Calculated properties

r2SCAN meta-GGA run on InGaZnO4 (amorphous, low density, 4.75 g/cm³), O atom (bonded to 2 Ga and 1 Zn; 3.84 Å from the defect) at interstitial H (charge +1; as a hydroxyl; nearest metals Zn at 2.4 Å, Ga at 2.5 Å, Ga at 2.6 Å, In at 2.8 Å and In at 3.0 Å) (remark: such values missed their lab check; a learned potential made the glass; includes a lasting rearrangement of the glass) finished: quadrupole coupling C_Q of ¹⁷O = 4.68 MHz, field-gradient asymmetry η = 0.70
PBEsol on r2SCAN geometries run on TiC in Fm-3m, vacancy-assisted silver migration, substitutional on the C site, paired with V_C (remark: the same calculation in r2SCAN missed its lab check) finished: activation energy of diffusion at a fixed vacancy concentration = 2.86 eV
ωB97X-D3(BJ) run on gaseous MoCl3Br2⁻, triplet, anion of: dibromotrichloromolybdenum finished: Hirshfeld charge on the Mo atom = 0.48 e, Hirshfeld charge on each Cl atom = -0.23 e, Hirshfeld charge on each Br atom = -0.39 e, Hirshfeld spin population on the Mo atom = 1.64, Hirshfeld spin population on each Cl atom = 0.05, Hirshfeld spin population on each Br atom = 0.10
r2SCAN-D4//ωB97X-D3(BJ) run on gas-phase dissociation Y(MeCp)2 → Y(MeCp) + MeCp (remark: not checked against measurements; a ground state's spin is unsure) finished: bond dissociation energy at 0 K = 4.33 eV
PBE0-D3(BJ)//ωB97X-D3(BJ) run on the gas-phase reaction NH3 + SiF(OSiH3)3 → HF + Si(NH2)(OSiH3)3, second reactant: a molecular model of a fluoride; surface modeled: silica (remark: not checked against measurements) finished: reaction enthalpy at 298 K = 78.0 kJ/mol
transition-state theory on r2SCAN+rVV10 run on single adatom of Mn on a one-layer-thick MoS2 sheet (remark: this method missed its lab check on barriers; functionals disagree on its spin) finished: rate per path of hopping in the easiest direction (25 °C) = 9.7e+08 s⁻¹, rate per path of hopping in the easiest direction (100 °C) = 5.2e+09 s⁻¹, rate per path of hopping in the easiest direction (250 °C) = 3.6e+10 s⁻¹, rate per path of hopping in the easiest direction (400 °C) = 1e+11 s⁻¹
harmonic transition-state theory on rev-vdW-DF2 run on transfer of the CH3C(O)CHC(CH2)O ligand from adsorbed Ru(CH3C(O)CHC(CH2)O) to the Ru(10-15) surface, giving Ru* and CH3C(O)CHC(CH2)O* (remark: this method missed its lab check on barriers; no saddle, and the path may rise further) finished: log10 of the forward rate constant in s⁻¹ (200 °C) = 2.3, log10 of the forward rate constant in s⁻¹ (300 °C) = 4.3, log10 of the forward rate constant in s⁻¹ (400 °C) = 5.6, log10 of the backward rate constant in s⁻¹ (300 °C, per site at unit coverages) = 6.6
G0W0 from r2SCAN + r2SCAN relaxation energies run on MgAl2O4 spinel in Fd-3m, In on Al's site (remark: may be too deep; the host's gap may be too narrow; not converged with the cell's size; not checked against measurements) finished: transition level above valence band (0/-2) = 7.68 eV
transition-state theory with Eckart tunneling on ωB97M-V//ωB97X-D3(BJ) run on Pt(PF3)3 + HCl → PtHCl(PF3)3 (gas phase, oxidative addition) (remark: this method missed its lab check on rates; may be far slower at low pressure) finished: log10 of the reaction probability per collision (100 °C, high-pressure limit) = -11.8, log10 of the reaction probability per collision (200 °C, high-pressure limit) = -10.2, log10 of the reaction probability per collision (300 °C, high-pressure limit) = -9.2, log10 of the reaction probability per collision (400 °C, high-pressure limit) = -8.4
GGA-PBEsol run on Σ11 (332)[1-10] symmetric tilt grain boundary in CsCl-type NiAl (remark: not checked against measurements) finished: grain boundary energy = 0.822 J/m²
DD-PBE0 on r2SCAN+rVV10 geometries run on RP Sr2TiO4, (001) film clamped to the lattice of SrMoO3, space group Fmm2 (remark: not checked against measurements) finished: theoretical band gap = 3.75 eV
scalar-relativistic r2SCAN run on two-atom system of uncharged Ta and Re in free space, lowest electronic state obtained, classical binary collision, repulsive part of the potential only, tantalum on rhenium at rest, incident energy in the lab frame (remark: not checked against measurements) finished: nuclear stopping cross section (at 197 eV) = 485 eV Å², nuclear stopping cross section (at 592 eV) = 1010 eV Å², nuclear stopping cross section (at 1972 eV) = 2080 eV Å², nuclear stopping cross section (at 5915 eV) = 3730 eV Å²